Within PBEsol, a (10$\bar{1}$0)-oriented film of Ta$_{2}$C (about 8 Å thick, with W for the outermost Ta) is found to have a mean nearest-neighbor separation of 2.117 angstrom, a vertical distance between the top and bottom atoms of 6.386 angstrom and a nearest-neighbor distance between a substituted site and the rest of the film of 2.037 angstrom.

Within PBEsol, a (110) slab of Cu (8.8 Å film) is found to have a mean nearest-neighbor separation of 2.468 angstrom, a slab thickness between the outermost nuclei of 7.411 angstrom and a minimum interatomic distance of 2.453 angstrom.

A (11$\bar{2}$0) slab of Ga$_{2}$AlAs$_{3}$ (P3m1) (4.0 Å film) was studied in PBEsol, where its mean nearest-neighbor separation equals 2.407 angstrom, its slab thickness between the outermost nuclei equals 2.525 angstrom and its minimum interatomic distance equals 2.403 angstrom.

A 2D sheet of beta-InSe (3 layers) was studied in PBE+D3(BJ), where its mean nearest-neighbor separation equals 2.655 angstrom, its vertical distance between the top and bottom atoms equals 22.13 angstrom and its avg. interlayer spacing equals 8.376 angstrom.

A (100) slab of FeNiB$_{2}$ (Pmn2$_{1}$) (4.6 Å film) was studied in PBE (remark: doubtful), where its mean nearest-neighbor separation equals 1.940 angstrom, its slab thickness between the outermost nuclei equals 3.156 angstrom and its minimum interatomic distance equals 1.818 angstrom.

The (11-20) surface of TlAlPAs (P3m1) (10.3 Å film) was studied in PBEsol, where its mean nearest-neighbor separation equals 2.451 angstrom, its slab thickness between the outermost nuclei equals 9.122 angstrom and its minimum interatomic distance equals 2.333 angstrom.

Within LDA, a (100) slab of PtCu$_{3}$ (P2/m) (12.6 Å film) is found to have a mean nearest-neighbor separation of 2.453 angstrom, a slab thickness between the outermost nuclei of 11.03 angstrom and a minimum interatomic distance of 2.386 angstrom.

A (10$\bar{1}$0) slab of Zr$_{3}$CN$_{2}$ (P$\bar{3}$m1) (5.6 Å film) was studied in PBEsol, where its mean nearest-neighbor separation equals 2.080 angstrom, its slab thickness between the outermost nuclei equals 4.232 angstrom and its minimum interatomic distance equals 2.032 angstrom.

A (11$\bar{2}$0) slab of YScAlN$_{3}$ (P3m1) (6.4 Å film) was studied in PBEsol, where its mean nearest-neighbor separation equals 2.004 angstrom, its slab thickness between the outermost nuclei equals 5.234 angstrom and its minimum interatomic distance equals 1.858 angstrom.

Within PBE, a (001)-oriented film of Ag (about 10 Å thick, with Fe for the outermost Ag) is found to have a mean nearest-neighbor separation of 2.780 angstrom, a vertical distance between the top and bottom atoms of 7.754 angstrom and a nearest-neighbor distance between a substituted site and the rest of the film of 2.743 angstrom.

A (100) slab of Pt$_{2}$Si (I4/mmm) (9.9 Å film) was studied in PBE, where its mean nearest-neighbor separation equals 2.461 angstrom, its slab thickness between the outermost nuclei equals 8.031 angstrom and its minimum interatomic distance equals 2.428 angstrom.

Within PBE, the (010) surface of FeB-type TiSi (Pnma) (9.1 Å film) is found to have a mean nearest-neighbor separation of 2.461 angstrom, a slab thickness between the outermost nuclei of 7.505 angstrom and a minimum interatomic distance of 2.383 angstrom.

Within PBEsol, the (0001) surface of Mg2Pt3O8 (R-3m) (4.8 Å film) is found to have a mean nearest-neighbor separation of 1.942 angstrom, a slab thickness between the outermost nuclei of 2.965 angstrom and a minimum interatomic distance of 1.900 angstrom.

Within PBEsol, a (001) slab of wulfenite (PbMoO$_{4}$) (I4$_{1}$/a) (6.0 Å film) is found to have a mean nearest-neighbor separation of 1.889 angstrom, a slab thickness between the outermost nuclei of 4.683 angstrom and a minimum interatomic distance of 1.730 angstrom.

A (001) slab of FeCo$_{5}$ (P2/m) (6.0 Å film) was studied in PBEsol, where its mean nearest-neighbor separation equals 2.431 angstrom, its slab thickness between the outermost nuclei equals 3.992 angstrom and its minimum interatomic distance equals 2.423 angstrom.

Within r2SCAN, a (001) slab of Al$_{2}$Si$_{2}$O$_{7}$ (C2/c) (4.4 Å film) is found to have a mean nearest-neighbor separation of 1.622 angstrom, a slab thickness between the outermost nuclei of 3.457 angstrom and a minimum interatomic distance of 1.599 angstrom.

Within PBE, a (010) slab of TlGaAlP$_{3}$ (Imm2) (4.0 Å film) is found to have a mean nearest-neighbor separation of 2.360 angstrom, a slab thickness between the outermost nuclei of 3.163 angstrom and a minimum interatomic distance of 2.305 angstrom.

A (001)-oriented film of Pt$_{2}$Ni$_{3}$Cu (about 12 Å thick ({101} on the underlying tetragonal axes), with Co for the outermost Ni) was studied in LDA, where its mean nearest-neighbor separation equals 2.475 angstrom, its vertical distance between the top and bottom atoms equals 10.36 angstrom and its nearest-neighbor distance between a substituted site and the rest of the film equals 2.405 angstrom.

Within r2SCAN, the (11-20) surface of O3-type NaCrS2 (R-3m) (3.5 Å film) is found to have a mean nearest-neighbor separation of 2.398 angstrom, a slab thickness between the outermost nuclei of 1.999 angstrom and a minimum interatomic distance of 2.270 angstrom.

A (11$\bar{2}$0) slab of Ga$_{2}$Al$_{3}$As$_{5}$ (Cm) (6.0 Å film) was studied in r2SCAN, where its mean nearest-neighbor separation equals 2.437 angstrom, its slab thickness between the outermost nuclei equals 4.474 angstrom and its minimum interatomic distance equals 2.417 angstrom.

The (001) surface of MnFe6 (C2/m) (7.2 Å film) was studied in PBEsol (remark: doubtful), where its mean nearest-neighbor separation equals 2.324 angstrom, its slab thickness between the outermost nuclei equals 5.928 angstrom and its minimum interatomic distance equals 2.296 angstrom.

Within PBE, a (110) slab of AgPb (Pm$\bar{3}$m) (15.5 Å film) is found to have a mean nearest-neighbor separation of 3.078 angstrom, a slab thickness between the outermost nuclei of 13.40 angstrom and a minimum interatomic distance of 3.055 angstrom.

Within PBEsol, a (010) slab of GeSi$_{2}$N$_{4}$ (P2$_{1}$/m) (5.9 Å film) is found to have a mean nearest-neighbor separation of 1.692 angstrom, a slab thickness between the outermost nuclei of 4.953 angstrom and a minimum interatomic distance of 1.613 angstrom.

Within PBEsol, a (010) slab of VGeSn (Fdd2) (4.5 Å film) is found to have a mean nearest-neighbor separation of 2.548 angstrom, a slab thickness between the outermost nuclei of 3.423 angstrom and a minimum interatomic distance of 2.423 angstrom.

A (110) slab of Nb$_{2}$Cr$_{2}$CN (P4mm) (8.6 Å film) was studied in r2SCAN, where its mean nearest-neighbor separation equals 2.043 angstrom, its slab thickness between the outermost nuclei equals 6.873 angstrom and its minimum interatomic distance equals 1.970 angstrom.

A 2D sheet of NiClBr (R3m) (1 layer) was studied in PBE+D3(BJ), where its mean nearest-neighbor separation equals 2.447 angstrom, its vertical distance between the top and bottom atoms equals 2.732 angstrom and its a-axis length equals 3.550 angstrom.

Within PBE+D3(BJ), a sheet of WMoSe4 (Pmma) (1 layer) is found to have a mean nearest-neighbor separation of 2.532 angstrom, a vertical distance between the top and bottom atoms of 3.360 angstrom, an a-axis length of 3.284 angstrom and a length of lattice vector b of 5.690 angstrom.

A (110) slab of Pb$_{2}$Sn$_{4}$Se$_{3}$Te$_{3}$ (P2/m) (11.3 Å film) was studied in PBEsol, where its mean nearest-neighbor separation equals 2.874 angstrom, its slab thickness between the outermost nuclei equals 10.27 angstrom and its minimum interatomic distance equals 2.696 angstrom.

A (110) slab of Ti$_{2}$ZnSi (Pmmm) (9.0 Å film) was studied in PBE, where its mean nearest-neighbor separation equals 2.651 angstrom, its slab thickness between the outermost nuclei equals 7.420 angstrom and its minimum interatomic distance equals 2.499 angstrom.

Within PBEsol, a (10$\bar{1}$0) slab of hexagonal close-packed Zr (11.0 Å film) is found to have a mean nearest-neighbor separation of 3.107 angstrom, a slab thickness between the outermost nuclei of 8.948 angstrom and a minimum interatomic distance of 3.078 angstrom.

A (11$\bar{2}$0) slab of Ca$_{2}$NCl (R$\bar{3}$m) (5.4 Å film) was studied in PBEsol, where its mean nearest-neighbor separation equals 2.405 angstrom, its slab thickness between the outermost nuclei equals 3.954 angstrom and its minimum interatomic distance equals 2.183 angstrom.

A (10$\bar{1}$0) slab of ZrTi (P$\bar{3}$m1) (10.5 Å film) was studied in PBEsol, where its mean nearest-neighbor separation equals 2.858 angstrom, its slab thickness between the outermost nuclei equals 9.030 angstrom and its minimum interatomic distance equals 2.762 angstrom.